First-principles data

clean monoclinic ZrO₂(-111) surface, surface O atom (bonded to 3 Zr, and to C of the adsorbate; 0.4 Å below the adsorbate-free surface's top heavy atom) beside reacted hexafluorobutadiene (split into C4F4 (on O and Zr) and 2 × F (on Zr)), coverage 0.75 per nm²; HSE06 ΔSCF on r2SCAN+rVV10 geometries (remark: its lab check passed, but had no case like this; other products may be lower); O 1s XPS binding energy referred to the vacuum level of the surface before adsorption and calibrated to a single measured peak: 537.51 eV; O 1s BE shift from the substrate signal: 2.34 eV
CaCu₂Ge₂ in I4/mmm; GGA-PBEsol (remark: not checked against measurements); squared Drude plasma frequency (ħω_p)² along a: 29.6 eV²; ħ²ω_p² (Drude, E ∥ c): 49.9 eV²
gaseous Si2H5Cl, name: chlorodisilane; binary-encounter-Bethe (BEB) theory on Hartree-Fock orbitals with an ωB97M-V threshold; total electron ionization (EI) cross-section maximum: 11.2 Å²
bromellite (beryllium monoxide), P_Be center; r²SCAN; phosphorus Bader net charge at a total defect charge of +3: 3.90 e; phosphorus Bader net charge at a total defect charge of +1: 2.29 e; phosphorus Bader net charge at a total defect charge of 0: 1.32 e; phosphorus Bader net charge at a total defect charge of -1: 0.56 e; phosphorus Bader net charge at a total defect charge of -2: -0.10 e; phosphorus Bader net charge at a total defect charge of -3: -0.79 e
Si dangling bond (backed by two O and one Ge) with added H near the interface of SiO2 on Ge(001), 1.1 Å into the amorphous SiO2 from interface 2; HISS (remark: one site in one model; a lower structure may be missing; the same calculation in HSE06 missed its lab check); energy gained on binding a free hydrogen atom when the Fermi level lies at the valence band maximum of germanium: 2.52 eV; hydrogen binding energy referenced to the free atom for a Fermi level in the middle of the germanium band gap (positive when bound): 2.99 eV; H binding energy with respect to the isolated atom, Fermi energy at the conduction-band edge of Ge (positive if binding is favourable): 3.45 eV
ionization of the monoanion [WO₂(C₂H₄NO₂)(OH)₂]⁻ to the dianion [WO₃(C₂H₄NO₂)(OH)]²⁻ and H⁺ in aqueous media, ligand, in any protonation state: glycinate; ωB97M-V/SMD//B3LYP-D4 with 12 explicit outer waters plus a DLPNO-CCSD(T) correction found without them (remark: the same calculation in ωB97M-V/SMD missed its lab check; the method's mean absolute error on like measurements is 1.9 log units); acidity constant pK_a at 25 °C: 8.8
attack by OH⁻(aq) on the SiON model cluster Si(NH₂)₂(OH)-OSiH₃ with rupture of the Si–O bond, 3 further explicit waters, etchant at 1 mol/L, associative path; ωB97M-V/C-PCM//B3LYP-D4 (remark: this method missed its lab check); relative Gibbs energy of the pre-reactive complex (25 °C, separated reactants as zero): -4.1 kJ/mol; ΔG at 25 °C from the separated reactants to the first transition state (Si–O bond formation with hydrogen transfer): 45.3 kJ/mol; free energy ΔG of the reaction intermediate referenced to infinitely separated reactants (adduct, 25 °C): 15.6 kJ/mol; Gibbs energy at 25 °C of the second transition state, where the silicon–oxygen bond breaks, referenced to infinitely separated reactants: 35.3 kJ/mol; ΔG_PC relative to isolated reactants (T = 25 °C): 14.1 kJ/mol
gas-phase reaction Zr(iBu)(OMe)3 → Zr(OMe)3 + iBu; r2SCAN-D4//PBE0-D3(BJ) (remark: not checked against measurements); BDE at 298 K: 257.6 kJ/mol
In-Zn-O in the amorphous phase (In:Zn at. ratio 5:1), In atom (bonded to 5 O; to 6 O without the defect; 3.85 Å from the defect) at interstitial H (charge -1; as a hydroxyl; nearest metals Zn at 2.5 Å, In at 2.6 Å, In at 2.8 Å, In at 2.9 Å and In at 2.9 Å); r²SCAN (remark: not checked against measurements; a learned potential made the glass; it may ionize in a larger cell; metals trap two of the electrons, and in HSE06 such forms are almost never as stable as charge +1; includes a lasting rearrangement of the glass; without the cell's charged background, about 0.2 eV higher per unit of positive charge; with the core hole its sign may differ); initial-state ΔBE(In 1s) vs. the In mean in the defect-free film: -0.01 eV; In 1s binding energy shift without final-state effects, relative to the same atom in the absence of the defect: 0.05 eV
2×1-reconstructed Si₀.₅Ge₀.₅(100) surface, one H per dimer atom, etch step (*Si)2(*SiH)GeH + H2O(g) → (*Si)(*SiH)GeH(OH) + *SiH (H2O breaking the Ge-Si back bond), at a site where one Ge atom starts bonded to H at 1.54, Si at 2.40, Si at 2.41, Si at 2.44 Å, 1.22 nm² cell; rev-vdW-DF2//r2SCAN+rVV10 (remark: r2SCAN+rVV10 missed its lab check on barriers; one random arrangement of the alloy); activation energy E_a, referenced to the adsorbed state: 1.73 eV; E_TS − E_separated reactants: 1.52 eV; energy barrier for the back reaction: 0.88 eV; E_a,overall (largest rise from any state to a later one): 1.73 eV
LaPt in Cmcm, r2SCAN structure, axes a < c < b; r2SCAN with spin–orbit coupling; average Fermi velocity: 6.00 ×10⁵ m/s
HfO₂(-111) (monoclinic, fluorinated, F coverage 18.3 nm⁻²), surface Hf atom (bonded to 5 F, and to F of the adsorbate; 0.1 Å above the adsorbate-free surface's top heavy atom) beside reacted F2 (split into 2 × F (on Hf)), coverage 0.76 per nm²; r2SCAN ΔSCF on r2SCAN+rVV10 geometries (remark: its lab check passed, but had no case like this; the surface is metastable, as it has a lower form; other products may be lower; less sure for a transition metal in a compound); Hf 4f7/2 BE shift from the substrate signal: 2.12 eV; Hf 4f7/2 BE shift from the substrate line (initial-state part only): 0.94 eV; final-state contribution to the Hf 4f7/2 core-level shift relative to the substrate peak: 1.18 eV
second intermediate in the aqueous cleavage of the Si-N bond of Si(NH2)2-NH in the ring Si(NH2)2NH(SiH2NH)2 (a cluster model of silicon nitride) by F⁻, 3 further explicit waters, etchant at 1 mol/L, associative path; at this point: adduct; B3LYP-D4/C-PCM; Si–N(leaving group) distance: 1.759 Å; length of the new Si-F bond: 1.733 Å; ∠(new bond, bond to LG): 91 degrees
gas-phase dissociative electron attachment e⁻ + AsEt2 → AsEt⁻ + C2H5; CCSD(T)//ωB97X-D3(BJ) (remark: not checked against measurements); thermochemical threshold at 0 K: 1.59 eV
a-InGaZnO₄ at a low density of 5.24 g/cm³, Zn atom (bonded to 4 O at 1.92 to 2.12 Å), defect-free, quenched sample 8; r²SCAN (remark: such values missed their lab check; a learned potential made the glass); nuclear quadrupole coupling constant C_Q of ⁶⁷Zn: 36.7 MHz; quadrupolar asymmetry parameter η_Q: 0.14
gas-phase ion-pair formation e⁻ + ZnMeEt → ZnEt⁺ + CH3⁻ + e⁻; B2GP-PLYP-D3(BJ)//ωB97X-D3(BJ) (remark: not checked against measurements); thermochemical threshold at 0 K: 9.99 eV
gaseous HfF3, name: hafnium trifluoride; PBE0-D3(BJ)//ωB97X-D3(BJ) (remark: not checked against measurements); vertical ionization energy: 8.46 eV; IP_ad: 8.05 eV; vertical electron affinity: 1.15 eV; adiabatic electron affinity: 1.12 eV; anion vertical detachment energy: 1.24 eV
an antiparallel bilayer of boron phosphide on MoS2 in AbA Ac stacking, sites lettered from the bottom, anions in capitals, strained to a common lattice; HSE06-D3(BJ) on r2SCAN+rVV10 geometries (remark: not checked against measurements); ΔV (top vacuum − bottom vacuum): 96.7 mV
In-Zn-O in the amorphous phase (In:Zn at. ratio 1:1), O atom (bonded to 2 In and 2 Zn; 3.50 Å from the defect) at an O vacancy holding one H (charge +1; as H on metal; the missing O was bonded to 4 In; nearest metals In at 2.1 Å, In at 2.2 Å, In at 2.2 Å, In at 2.4 Å and Zn at 3.5 Å); LAK on r2SCAN geometries (remark: such values missed their lab check; a learned potential made the glass); ¹⁷O C_Q: -4.02 MHz
anatase TiO2 with 1 Zr for Ti in 8 formula units, (101) film at 0% biaxial strain, space group P-42m, the ideal anatase cell's axes, single domain at 0 K and fixed strain; GGA-PBEsol (remark: the same calculation in r2SCAN+rVV10 missed its lab check); mean static dielectric constant ε_0: 71.7; static dielectric constant perpendicular to the film: 85.2; static relative permittivity along the a axis: 93.9; ε_b(0): 94.0; static permittivity parallel to the c axis: 27.2
wurtzite CdSe in P63mc, interstitial Si; DD-RSH-CAM (remark: a lower state may be missing; the guest may have taken a host atom's site; a further charge may be stable; this method missed its lab check); highest stable charge q: 4 e
unsupported 6-cation-layer (010) slab cleaved from ferroelectric o-Hf₀.₅Zr₀.₅O₂ (Pca21), polar axis c, Hf and Zr in alternate planes, with 2 HCl taken up on each face per 27 Å² cell; r2SCAN+rVV10 (remark: not checked against measurements); mean d(cation–Cl) for 1-coordinate Cl at the surface: 2.40 Å; mean Bader charge on surface chlorine atoms coordinated to 1 cation: -0.63 e; ⟨d_M–O⟩ for surface μ_4-O: 2.18 Å; mean net Bader charge of surface O coordinated to 4 metal atoms: -1.34 e; mean d(M–OH) for surface OH bonded to 2 cations: 2.16 Å; mean net Bader charge of OH bridging 2 cations at the surface: -0.67 e
(2×1)-reconstructed Si(100) carrying one Br on every dimer atom, etch step (*Si)2SiBr2 + F(g) → (*Si)SiBr2F + *Si• (F• breaking the Si-Si back bond; once the site has reacted with 1 Br2), 1.18 nm² cell; r2SCAN+rVV10 (remark: not checked against measurements; includes the strain of a crowded layer; its electronic state is in doubt; one ligand starts as a bridge to another atom; other bonds change too); reaction energy ΔE_r from the isolated reactants to the product: -3.90 eV
gaseous AlMe2, name: dimethylaluminium; ωB97M-V//ωB97X-D3(BJ); root-mean-square orbital radius r_rms of the electron removed by vertical ionization: 1.9 Å
isolated H⁰–Se⁰ atom pair, lowest electronic state found, relative to the separate atoms; scalar-relativistic LDA (remark: not checked against measurements); E_int at R = 0.05 Å: 6615.0 eV; E_int at R = 0.07 Å: 4147.8 eV; E_int at R = 0.1 Å: 2435.6 eV; E_int at R = 0.125 Å: 1701.6 eV; E_int at R = 0.15 Å: 1241.2 eV; E_int at R = 0.2 Å: 712.2 eV
NH₃* + O* → NH₂* + OH* on Al₃Sc(111) (Al/Sc termination); optB88-vdW//rev-vdW-DF2 (remark: not checked against measurements); reaction energy with each species adsorbed separately: 0.72 eV
LaNi5P3 in Cmcm, r2SCAN structure, axes a < c < b; HSE06 + Boltzmann transport with a constant mean free path (remark: the same calculation in r2SCAN missed its lab check); apparent carrier density 1/(e·abs(⟨R_H⟩)) at 295 K: 3.50 ×10²² cm⁻³; ratio of Hall mobility to mean free path (in nm) at 295 K: 0.984 cm²/(V s)
α-cristobalite SiO₂(101) with 4.9 Q3 silanols (single Si-OH) per nm², reaction O-HfCl3* + iPrOH → O-HfCl2(OiPr)* + HCl (co-reactant's ligand exchange; following O-H* + HfCl4 → O-HfCl3* + HCl; the grafted Hf is bonded to one O and one OH of the surface), 1.63 nm² cell; transition-state theory on r2SCAN+rVV10 (remark: this method missed its lab check on barriers; the products lie above the transition state); log10 r (r in s⁻¹ per free site), from the gas phase at 1 Torr and 200 °C: 3.3; log10 r (r in s⁻¹ per free site), from the gas phase at 1 Torr and 300 °C: 2.7; log10 r (r in s⁻¹ per free site), from the gas phase at 1 Torr and 400 °C: 2.4; lg(k/s⁻¹), adsorbed state → TS, at 100 °C: 1.4; lg(k/s⁻¹), adsorbed state → TS, at 200 °C: 3.9; lg(k/s⁻¹), adsorbed state → TS, at 300 °C: 5.5
the reaction SiBrI3* → SiI3* + Br* on Si-terminated tetragonal WSi2(112); r2SCAN+rVV10//rev-vdW-DF2 (remark: not checked against measurements; an adsorbate has partly split); reaction energy with each species adsorbed separately: -0.56 eV
aqueous conversion of [Pb(C6H4O2)(H2O)2] (distorted seesaw, singlet, ligand bound by 2 phenolic O) to [Pb(C6H4O2)] (bent, singlet, ligand bound by 2 phenolic O), balanced by liquid water; ligand, in any protonation state: catecholate; r2SCAN-D4/SMD//B3LYP-D4 with no outer waters (remark: not checked against measurements); change in standard Gibbs free energy at 25 °C: 4.7 kJ/mol
F⁻-assisted reaction SiH₂(GeH₃)-GeH₃ + H2O (aq, Si-Ge cleavage, SiGe cluster model), 3 further explicit waters, etchant at 1 mol/L, direct path with no adduct; ωB97M-V/SMD//B3LYP-D4 (remark: this method missed its lab check); electronic complexation energy (reactant complex minus separated reactants): -25.2 kJ/mol; ΔE_el(INT, bond cleaved, new group on the central atom) vs. separated reactants: 23.1 kJ/mol; electronic energy change from the isolated reactants to transition state 2 (hydrogen transfer): 49.7 kJ/mol; ΔE_elec of the product complex vs. separated reactants: -80.3 kJ/mol
an adlayer of CH3C on Mo(110), 1.12 nm² cell; rev-vdW-DF2; work function at a coverage of 5.3 per nm²: 4.02 eV; average Bader charge per adsorbate at a coverage of 5.3 nm⁻²: -0.86 e; work function at a coverage of 7.1 per nm²: 4.06 eV; average Bader charge per adsorbate at a coverage of 7.1 nm⁻²: -0.85 e; work function at a coverage of 8.0 per nm²: 3.96 eV; average Bader charge per adsorbate at a coverage of 8.0 nm⁻²: -0.84 e